Q: What does r²SCAN give for NbRu4Al3 (Pmmm, no. 47)?
A: The near-Fermi-level density of states (DOS, window half-width ≈ 0.2 eV) is 0.517 states/eV per atom.

Task: estimate the HSE06 result for L21 LuCu2In.
Answer: near-Fermi-level density of states (DOS, window half-width ≈ 0.2 eV) 0.259 states/eV per atom and ⟨v_F⟩ 8.823 10⁵ m/s